Computed values

At the PBE+D3(BJ) level, Al4 As3 B4 N4 P1 in #187 shows a bulk modulus of 80 GPa.